DFT results

Sc-Hf-Rh-Co compound ScHfRhCo [F-43m], (110) surface, slab thickness = 4.5 Å by PBEsol => net spin moment 0.00 μ_B/atom
magnesium manganese germanide (MgMnGe), (100)-cut slab, ca. 8 Å thick, outermost magnesium exchanged for indium by LDA => net spin moment 0.77 μ_B/atom
yttrium manganese iron germanide (Y2MnFe3Ge4) [C222] by v2-sregTM => net spin moment 0.56 μ_B/atom
Ba2VSe4 [P21/m] by vdW-DF2 => net spin moment 0.14 μ_B/atom
neptunium monosulfide [Fm-3m], (001) surface, slab thickness = 8.1 Å by MVS => net spin moment 2.02 μ_B/atom
Cs2CuMnI5Cl [Fmm2] by PBEsol => net spin moment 0.40 μ_B/atom
Pt-Cu compound Pt2Cu, (001)-cut slab, ca. 11 Å thick, outermost platinum exchanged for nickel by PBEsol => net spin moment 0.26 μ_B/atom
cobalt nickel germanide (CoNiGe) [P-62m], (10-10) surface, slab thickness = 5.7 Å by r2SCAN => net spin moment 0.61 μ_B/atom
Ni4Mn3Fe [I4/mmm] by PBEsol => net spin moment 1.99 μ_B/atom
cobalt bismuth oxide (Co2BiO6) [P-31m], (11-20) surface, slab thickness = 9.7 Å by HISS => net spin moment 0.22 μ_B/atom
Co-Pt compound CoPt, (001)-cut slab, ca. 7 Å thick, outermost platinum exchanged for rhodium by r²SCAN+SOC (remark: doubtful) => net spin moment 1.53 μ_B/atom
potassium hexafluororhodate(IV) [P-3m1] by OFR2 => net spin moment 0.11 μ_B/atom
rubidium cobalt bismuth chloride (RbCoBiCl6) [P312], (11-20) surface, slab thickness = 10.0 Å by HISS => net spin moment 0.33 μ_B/atom
TmPd2Sn [Fm-3m] by HSE12s => net spin moment 0.52 μ_B/atom
molybdenum manganese iridium silicide (MoMnIrSi) [F-43m], (110) surface, slab thickness = 4.2 Å by r2SCAN (remark: doubtful) => net spin moment 0.55 μ_B/atom
L12 CrPt3 [Pm-3m] by PBEsol => net spin moment 0.66 μ_B/atom; vs experimental value: saturation moment per atom 0.545 μB (Cu3Au type, 0 K, ordered state)
TiMn2O6 [P-31m], (10-10) surface, 12.4 Å film by HSE06 (remark: not the ground state) => net spin moment 0.67 μ_B/atom
Rh-Ni-Al compound Rh2NiAl [Fm-3m], (110) surface, slab thickness = 8.3 Å by HSE06 => net spin moment 0.51 μ_B/atom
Nb-Cr-Ru compound Nb2CrRu [P4/mmm], (110) surface, slab thickness = 4.4 Å by r²SCAN+SOC => net spin moment 0.45 μ_B/atom
chromium gallium antimonide (CrGa2Sb2) [Ibam], (010) surface, slab thickness = 5.8 Å by HSE06 => net spin moment 0.59 μ_B/atom
cobalt nickel indium antimonide (CoNiInSb) [P21], (100) surface, slab thickness = 4.9 Å by r2SCAN => net spin moment 0.49 μ_B/atom
NaMn3O6 [C2/m] by r2SCAN => net spin moment 0.80 μ_B/atom
HfZrTaTiO8 [P2] by PBEsol => net spin moment 0.05 μ_B/atom
CoAg2Cu3 [P-3m1], (10-10) surface, 6.9 Å film by PBEsol => net spin moment 0.28 μ_B/atom
barium molybdenum iron phosphide (BaMoFeP2) [I-4m2] by mTASK => net spin moment 0.51 μ_B/atom
barium cobalt silicide (BaCoSi) [P4/nmm], (100) surface, slab thickness = 7.8 Å by r²SCAN+rVV10 => net spin moment 0.11 μ_B/atom
Rh-Ni compound Rh2Ni [Pmmn], (001) surface, slab thickness = 15.5 Å by r²SCAN+rVV10 => net spin moment 0.68 μ_B/atom
NbV3Cr2Co2 [I4mm] by r²SCAN+rVV10 (remark: doubtful) => net spin moment 0.29 μ_B/atom
Co-Au-Sn compound Co3AuSn2 [P-3m1], (10-10) surface, slab thickness = 11.2 Å by r²SCAN+rVV10 => net spin moment 0.73 μ_B/atom
double perovskite La2ZnRhO6, (010) surface, slab thickness = 11.3 Å by SOGGA => net spin moment 0.10 μ_B/atom
FeBiSbF8 [Cm] by r2SCAN => net spin moment 0.36 μ_B/atom
LaGdCd6 [P-6m2] by HSE06 => net spin moment 0.93 μ_B/atom